DFT results

crystal  space group  functional  result
La2Co3Si  R-3m, rhombohedral  r2SCAN  μ0M 0.034 T; spin polarization of the density of states at the Fermi level 1 %
Rb3Bi2ScS6  C2/m, monoclinic  r2SCAN+rVV10  mean Rb Bader volume 27.1 Å³; mean Bi Bader volume 22.1 Å³; mean Sc Bader volume 10.6 Å³; mean S Bader volume 31.1 Å³
SrAl2Si2  P63/mmc  r2SCAN  electric field gradient Vzz at Sr -3.22 ×10²¹ V/m²; asymmetry parameter of the electric field gradient at Sr 0.00; Sr quadrupolar coupling magnitude 23.8 MHz; highest zero-field quadrupole resonance frequency of the Sr nuclei 3.96 MHz; electric field gradient Vzz at Al 0.18 ×10²¹ V/m²; asymmetry parameter of the electric field gradient at Al 0.00
Pd5Cu2Au4  C2/m, monoclinic  r2SCAN  ε2^inter(0.5 eV) 90; ε2^inter(0.75 eV) 54; ε2^inter(1 eV) 40; ε2^inter(1.25 eV) 29; ε2^inter(1.5 eV) 23; ε2^inter(2 eV) 16
K2USn2S6  C2/m, monoclinic  r2SCAN+rVV10  normalized first moment of the occupied Sn 5s projected density of states about the VBM -4.96 eV; n(Sn 5p) per atom summed over filled states 1.6; n(S 3p) per atom summed over filled states 4.6; normalized first moment of the occupied S 3p projected density of states about the VBM -2.48 eV
La2Zn7Ga  P-4m2, tetragonal  r2SCAN  mean net atomic charge of La from Bader analysis 1.50 e; mean net atomic charge of Zn from Bader analysis -0.38 e; mean net atomic charge of Ga from Bader analysis -0.38 e
Co3NiSi8  Pm-3m, cubic  r2SCAN  intraband plasma frequency 6.04 eV; rms Fermi velocity ⟨v_F²⟩^(1/2) 8.60 ×10⁵ m/s; product of resistivity and mean free path 12.1 ×10⁻¹⁶ Ω m²
In5Sn2Bi5  C2/m  r2SCAN+rVV10  electric field gradient Vzz at Sn -4.59 ×10²¹ V/m²; asymmetry parameter of the electric field gradient at Sn 0.57
La6SnAs2Se3  C2/m, monoclinic  r2SCAN+rVV10  G-modulus 38.6 GPa; Young's modulus (Y) 97.2 GPa; Poisson's ratio ν 0.26; D_calc 6.20 g/cm³; inverse volume compressibility 67.5 GPa; universal elastic anisotropy (AU) 1.4
TlFeBr3  Pnma, orthorhombic  r2SCAN+U+rVV10  mh* along b 0.85 m_e; a-axis hole effective mass 1.6 m_e; effective mass of holes in the c direction 1.8 m_e
VO(AsO4) (vanadyl arsenate)  P21/c, monoclinic  r2SCAN + SOC  r2SCAN-calculated gap including spin-orbit effects 2.64 eV
Pd7Zn  I4/mmm, tetragonal  r2SCAN  electric field gradient Vzz at Zn -0.28 ×10²¹ V/m²; asymmetry parameter of the electric field gradient at Zn 0.00; Zn quadrupolar coupling magnitude 0.823 MHz; highest zero-field quadrupole resonance frequency of the Zn nuclei 0.247 MHz